Compound & Symmetry & System & Functional & Remark & Result \\
\hline
CaLiP & P31m & Vac$_{P}^{0}$ defect (next to 3 Ca and 6 Li), 27-atom cell & LDA & doubtful: the moment doesn't fit the electron count, so bands are partly filled on this k-mesh & total magnetic moment per cell 0.501 μ_B; maximum local spin moment 0.013 μ_B \\
ordered ZrGe$_{0.5}$Si$_{0.5}$O$_4$ & P-4m2 & Al$_{Zr}$ defect, 1 in 4 & r2SCAN & - & total magnetic moment per cell 1 μ_B; maximum local spin moment 0.172 μ_B \\
alpha-PbO2-type titania & - & Vac$_{Ti}^{0}$ defect, 24-atom cell & vdW-DF-cx & - & total magnetic moment per cell 4 μ_B; maximum local spin moment 0.627 μ_B \\
ordered Ga$_{0.5}$Al$_{1.5}$O$_3$ & R3 & Sn$_{Al}$ defect (site 1 of 3), 1 in 12 & PBE & - & total magnetic moment per cell 0.926 μ_B; maximum local spin moment 0.666 μ_B \\
MnLi$_2$N$_2$ & P-3m1 & C$_{N}$ defect, 1 in 18 & PBEsol & - & total magnetic moment per cell 26 μ_B; maximum local spin moment 2.463 μ_B \\
ZrO2 & P42/nmc & P substituting for O, 1 in 16 & LDA & - & total magnetic moment per cell 0.998 μ_B; maximum local spin moment 0.264 μ_B \\
ordered WS$_{0.5}$Se$_{0.5}$Te & P3m1 & P$_{S}$ defect, 1 in 4 & PBEsol & doubtful: the moment doesn't fit the electron count, so bands are partly filled on this k-mesh & total magnetic moment per cell 0.541 μ_B; maximum local spin moment 0.153 μ_B \\
R-phase BFO & - & Vac$_{Bi}^{0}$ defect, 30-atom cell & r2SCAN & - & total magnetic moment per cell 1 μ_B; maximum local spin moment 3.718 μ_B \\
wurtzite aluminum nitride & - & Al$_{i}^{0}$ defect, 48-atom cell & PBEsol & doubtful: the moment doesn't fit the electron count, so bands are partly filled on this k-mesh & total magnetic moment per cell 0.852 μ_B; maximum local spin moment 0.033 μ_B \\
ZrCs$_2$Br$_3$I$_3$ & R3m & Vac$_{Zr}^{0}$ defect, 36-atom cell & PBEsol & - & total magnetic moment per cell 2 μ_B; maximum local spin moment 0.608 μ_B \\
Sn$_3$HfS$_8$ & Cm & Vac$_{S}^{0}$ defect (site 8 of 8), 24-atom cell & optB86b-vdW & doubtful & total magnetic moment per cell 0.220 μ_B; maximum local spin moment 0.042 μ_B \\
MnNiZn2Te4 & Pmm2 & P substituting for Te (next to 2 Mn and 2 Zn), under +2% of biaxial strain in the (001) plane ({001} on the underlying tetragonal axes), 25% P & PBEsol & doubtful: the moment doesn't fit the electron count, so bands are partly filled on this k-mesh & total magnetic moment per cell 3.199 μ_B; maximum local spin moment 3.310 μ_B \\
CrNaSe$_2$ & R-3m & Cd$_{Na}$ defect, 1 in 7 & PBE & - & total magnetic moment per cell 22 μ_B; maximum local spin moment 3.148 μ_B \\
rutile nickel difluoride & - & H$_{i}^{0}$ defect, 24-atom cell & PBE & doubtful & total magnetic moment per cell 0.426 μ_B; maximum local spin moment 1.608 μ_B \\
zinc-blende InP & F-43m & Pb substituting for In, 1 in 27 & r2SCAN & doubtful & total magnetic moment per cell 0.447 μ_B; maximum local spin moment 0.044 μ_B \\
rock-salt ZnO & Fm-3m & neutral Zn vacancy, 54-atom cell & r2SCAN & doubtful & total magnetic moment per cell 2 μ_B \\